First-principles data

(111) surface of silicon with one H atop every top-layer Si atom, etch step (*Si)SiHF2 + HF(g) → *SiH + SiHF3(g) (HF breaking the last Si-Si back bond), periodic surface cell, 1.15 nm² in area by transition-state theory on ωB97M-V//r2SCAN+rVV10 with a CCSD(T) cluster correction (remark: r2SCAN+rVV10 missed its lab check on barriers) → log10 of the rate of crossing the barrier in s⁻¹ (from the gas at 1 Torr, per free site, 25 °C) -21.1, log10 of the rate of crossing the barrier in s⁻¹ (from the gas at 1 Torr, per free site, 250 °C) -11.0, log10 of the rate of crossing the barrier in s⁻¹ (from the gas at 1 Torr, per free site, 600 °C) -5.5, log10 of the rate constant of crossing the barrier in s⁻¹ (from the adsorbed state, 25 °C) -15.7, log10 of the rate constant of crossing the barrier in s⁻¹ (from the adsorbed state, 250 °C) -4.1
a-InGaZnO₄ model prepared by cooling at 270 K/ps, In atom (with a share of the trapped electrons; neighbours O at 2.12, 2.23, 2.38 and 2.51 Å; nearest metal Zn at 2.80 Å; 2.46 Å from the defect) at interstitial H (charge -1; as a hydroxyl; nearest metals Ga at 2.4 Å, In at 2.5 Å, Zn at 2.6 Å, In at 2.7 Å and Zn at 2.7 Å) by HSE06 ΔSCF on r2SCAN geometries (remark: not checked against measurements; a learned potential made the glass; it may ionize in a larger cell; metals trap two of the electrons, and in HSE06 such forms are almost never as stable as charge +1; includes a lasting rearrangement of the glass; without the cell's charged background, about 0.2 eV higher per unit of positive charge) → core-level In 3d binding-energy shift (relative to its element's mean in the defect-free film) -0.75 eV
the gas-phase dissociation Ir(EtCp)(CO) → Ir(CO) + EtCp by r2SCAN-D4//ωB97X-D3(BJ) (remark: not checked against measurements; a ground state's spin is unsure) → bond dissociation energy at 0 K 3.24 eV
gas-phase reaction InMe2(tBu) → InHMe2 + Me2C=CH2 by transition-state theory on ωB97M(2)//PBE0-D3(BJ) (remark: not checked against measurements) → log10 of the high-pressure rate constant in s⁻¹ (200 °C) -5.7, log10 of the high-pressure rate constant in s⁻¹ (300 °C) -2.6, log10 of the high-pressure rate constant in s⁻¹ (400 °C) -0.3